First-principles data

Compound, Symmetry, System, Method, Remark, Result, expt.
Rb4Li2Gd3H11, I4mm, -, DFT-PBE, -, site magnetic moment (max.) 6.82 μ_B; saturation magnetization 0.00 T; spin polarization ratio at the Fermi energy (absolute value) 0.0 %; min(E_non-FM) − EFM -6 meV per magnetic atom, -
Tb3ScS6, R3, -, DFT (r2SCAN), -, E_form -2.33 eV per atom, -
Cu2Hg(CN)4, P1, -, r²SCAN+rVV10, -, V/N 15.6 Å3/atom, -
KPt(PO4)2, C2/m, -, DFT (r2SCAN), the magnetic order is undecided, magnetic moment per atom 0.00 μB/atom, -
Hg4Cd6S9, C2, -, DFT (r2SCAN), -, E_form -0.56 eV per atom, -
KBaNbO4, C2/m, compare: mixture, DFT-PBEsol, -, GGA-PBEsol bandgap Eg 4.33 eV, -
V5O6, P-1, -, r²SCAN linear response, -, linear-response magnon bandwidth W 183 meV; θCW (linear response) -906 K; spin-wave velocity vsw from linear-response theory 54.3 km/s; mean-field Néel temperature T_N from linear-response theory 705 K, -
BaHgSn, P63/mmc, -, the RPA on formation and cohesion (on PBEsol's orbitals), -, RPA cohesive energy 2.40 eV per atom, -
Ti3Ni3SiP2, P-62m, -, DFT (r2SCAN), -, magnetic moment per atom 0.00 μB/atom, -
TaFe4Ge2, R3m, -, DFT-PBE, -, V/N 13.2 Å3/atom, -
Sc3MgFe2Si4, Cm, -, DFT (r2SCAN), -, site magnetic moment (max.) 1.77 μ_B; saturation magnetization 0.01 T; spin polarization ratio at the Fermi energy (absolute value) 6 %; min(E_non-FM) − EFM -48 meV per magnetic atom, -
ZnCoS2, P3m1, -, r²SCAN+rVV10, -, E_form -0.70 eV per atom, -
CsSbTeO6, Imma, -, DFT-PBE, -, E_form -1.31 eV per atom, -
Rb3Zn2F7, R3m, -, DFT (r2SCAN), -, V/N 20.5 Å3/atom, -
NiZnSi, F-43m, -, DFT (r2SCAN), -, calculated bandgap energy 0.00 eV, -
spinel Li2MnCl4, -, -, "r²SCAN+U, at 300 K with vibrations", -, vibrationally corrected r²SCAN+U equilibrium volume at room temperature 21.38 Å3/atom, -
Li2CrO3, Fddd, -, DFT (r2SCAN), -, mass per unit volume 3.79 g/cm^3; decomposition energy (negative if stable) 17 meV atom⁻¹; cohesive energy of the solid 4.79 eV per atom, -
Cs2HgCdF6, Fm-3m, -, PBE0, -, V/N 18.9 Å3/atom, -
GdPt6Tl, Fm-3m, -, DFT (r2SCAN), -, site magnetic moment (max.) 7.00 μ_B; saturation magnetization 0.60 T; spin polarization ratio at the Fermi energy (absolute value) 2 %; min(E_non-FM) − EFM 5 meV per magnetic atom, -
Ta3ReB4, Pmm2, -, DFT-PBE, -, V/N 11.0 Å3/atom, -
ErFeC2, Amm2, -, DFT (r2SCAN), -, mass per unit volume 8.59 g/cm^3; decomposition energy (negative if stable) 28 meV atom⁻¹; DOS at EF 0.40 per eV per atom, -
Na2Cu2ZrS4, C2/m, -, DFT (r2SCAN), -, mass per unit volume 3.91 g/cm^3; decomposition energy (negative if stable) 1 meV atom⁻¹; cohesive energy of the solid 4.27 eV per atom, -
AlRuCl7, P-1, -, r²SCAN+rVV10, -, magnetic moment per atom 0.00 μB/atom, -
DyMoB3, P21/m, -, DFT-PBE, 4f moments left out, magnetic moment per atom 0.00 μB/atom, -
Rb2HgNiCl6, Fm-3m, -, r²SCAN+rVV10, -, magnetic moment per atom 0.00 μB/atom, -
triiron tetraoxide, Cm, -, r²SCAN+U, -, E_form -1.65 eV per atom, Fe3O4 (Fd-3m): formation enthalpy -1118.4 kJ/mol
Rb2CuF5, P4/mmm, -, DFT (r2SCAN), -, E_form -2.44 eV per atom, -
BaGe2S5, P31m, -, HSEsol, -, calculated bandgap energy 2.47 eV, -
sulvanite-type copper vanadium selenide, -, -, hybrid DFT (HSE06), -, calculated bandgap energy 1.73 eV, -
PdTiF6, R-3, transition: Néel, "r²SCAN linear response, mean field", -, mean-field Néel temperature T_N from linear-response theory 32 K, -
NaCrF3, C2/c, -, r²SCAN+U, -, E_form -2.79 eV per atom, -
LuIr2B2, Fddd, -, DFT (r2SCAN), -, shear modulus μ 60 GPa; Young's modulus 165 GPa, -